## MgHg4Se2Te3 in I-4m2
DFT (LDA) results
remark: without LO-TO splitting
highest-frequency Γ mode without LO–TO splitting: 290 cm-1

## YLu5Ru4Ni2 in I4/mmm
r²SCAN+rVV10 results
ΔEf: -0.48 eV atom⁻¹

## C6Cl4O2 in P21/c, +3% biaxial strain in the (001) plane
r²SCAN+D3(BJ) results
E_strained − E_unstrained: 1.146 meV per atom
average in-plane stress (σxx + σyy)/2 (tensile > 0): 0.335 GPa

## ordered Mg0.5Zn0.5O in R-3m
MACE-MPA-0 (machine-learned potential) results
ΔE relative to Pmmn: -0.56 meV per atom

## Sr3Ca3HfO8 in C2/m, +1% uniaxial strain along [001]
DFT-PBEsol results
cell volume per atom: 15.8 Å³/atom

## Ir8Li3ZnGe4 in I4/mmm
DFT (LDA) results
remark: doubtful: it includes the strain energy of another functional's geometry
ΔEf: -0.26 eV atom⁻¹

## germanium(IV) sulfide (GeS2) in Ibam
DFT (r2SCAN) results
directional harmonic mean hole mass ⟨1/mh*⟩⁻¹: 2.018 m_e

## ScTa3O9 in Pnma
DFT (LDA) results
remark: doubtful: it includes the strain energy of another functional's geometry
ΔEf: -3.35 eV atom⁻¹

## ordered Mg0.75Zn0.25O in Pmmm, -1% biaxial strain in the (100) plane
DFT-PBEsol results
cell length a: 3.009 Å
b: 4.182 Å
lattice parameter c: 5.914 Å
crystal density: 4.514 g cm⁻³
⟨dNN⟩: 2.089 Å
shortest O–X distance (X in the first shell): 2.086 Å

## AlScPt2Ga2 in P-3m1
DFT (LDA) results
remark: doubtful: it includes the strain energy of another functional's geometry
ΔEf: -0.84 eV atom⁻¹

## RuGaF6 in R-3
DFT (LDA) results
magnetization M: 0.12 μB per atom

## ordered Nb0.5Ta1.5C in C2/m, +3% biaxial strain in the (001) plane, other dimensions held
DFT (r2SCAN) results
⟨dNN⟩: 2.201 Å
shortest Nb–X distance (X in the first shell): 2.204 Å
d_max from Nb to its first coordination shell: 2.241 Å

## TiAl2 in P6_422
DFT (r2SCAN) results
crystal density: 3.387 g cm⁻³
⟨dNN⟩: 2.709 Å
cell length a: 4.976 Å
lattice parameter c: 6.985 Å
average nearest-neighbor distance at the 10-coordinate Ti site: 2.808 Å
lab value: TiAl2 (I41/amd): density 3.512 g/cm³ (X-ray density)

## VRe7 in P4/mmm
HSE12 results
cell volume per atom: 14.4 Å³/atom

## RuBiO3 in Pm-3m, on the lattice of CrBiO3
DFT (LDA) results
density of electronic states g(E) within roughly 0.4 eV on either side of the Fermi level: 0.772 states/eV per atom

## lithium hexafluorostannate (Li2SnF6) in R3, on the lattice of Li2PbF6
DFT-PBEsol results
single-crystal elastic constant C33: 46.35 GPa
single-crystal elastic constant C44: 12.80 GPa
Hill-averaged Poisson ratio: 0.236
polycrystalline longitudinal elastic wave velocity vl: 3.725 km s⁻¹
transverse sound velocity vt of the polycrystalline aggregate: 2.188 km s⁻¹
Debye characteristic temperature from elastic data: 310.7 K

## Cu2ZnSi2 in C2/m, +1% biaxial strain in the (001) plane
HSEsol results
cell volume per atom: 14.6 Å³/atom

## Fr2AsOF5 in I4mm, -2.4% uniaxial strain along [110]
MVS results
effective mass of electrons: 0.69 m_e

## NbSnS2Se2 in P-3m1, -0.5% biaxial strain in the (0001) plane
r²SCAN+D3(BJ) results
density of electronic states g(E) within roughly 0.2 eV on either side of the Fermi level: 0.351 states/eV per atom
E_strained − E_unstrained: 0.648 meV per atom
average in-plane stress (σxx + σyy)/2 (tensile > 0): -0.853 GPa

## Cr2Fe in Cmcm
MEAM (force field) results
cell volume per atom: 11.9 Å³/atom

## TaTiCo6 in Pmm2, +2% biaxial strain in the (001) plane
PET-OMat-S (machine-learned potential) results
cell volume per atom: 12.1 Å³/atom

## lanthanum lutetium oxide (LaLuO3) in P3m1, -1.6% biaxial strain in the (11-20) plane
vdW-DF-C09 results
directional harmonic mean hole mass ⟨1/mh*⟩⁻¹: 1.072 m_e

## Ti2Ag5 in R-3m
TASK results
calculated band gap Eg: 0.00 eV

## FeSi-type RuSi in P213, +2.4% uniaxial strain along [110]
PET-OMAD-S (machine-learned potential) results
E_strained − E_unstrained: 5.258 meV per atom
uniaxial tensile stress (negative in compression): 5.500 GPa

## Ni2AuSn4 in R-3m, +1.2% biaxial strain in the (11-20) plane
PBEsol+DMFT results
maximum dynamically screened moment of a d shell in the paramagnetic state: 0.028 μB
largest instantaneous d-shell magnetic moment: 0.955 μB
QP mass enhancement: 1.119

## Ga4BP5 in R3m, at 9 GPa
hybrid DFT (HSE06) results
cell volume per atom: 17.2 Å³/atom

## CsAu2As in Cmcm
hybrid DFT (HSE06) results
calculated band gap Eg: 1.58 eV

## tetragonal WO3 in P4/ncc, -0.75% uniaxial strain along [001]
DFT-PBEsol results
remark: doubtful: the reference from which the result counts may be unsound
E_strained − E_unstrained: -0.734 meV per atom

## Zn2LuSbO6 in C2/m
DFT-PBEsol results
ΔEf: -1.98 eV atom⁻¹

## Ca3SbBrCl2 in P4/mmm
DFT-PBEsol results
single-crystal elastic constant C13: 10.71 GPa
single-crystal elastic constant C33: 85.93 GPa
single-crystal elastic constant C44: 15.57 GPa
Hill-averaged Poisson ratio: 0.239
polycrystalline longitudinal elastic wave velocity vl: 4.532 km s⁻¹
transverse sound velocity vt of the polycrystalline aggregate: 2.654 km s⁻¹

## CsRbLi2Cd2Te4 in C222
DFT-PBEsol results
transverse sound velocity vt of the polycrystalline aggregate: 1.522 km s⁻¹
Debye characteristic temperature from elastic data: 158.8 K

## Cs2MgI4 in P21/m
RS-DDH results
calculated band gap Eg: 5.75 eV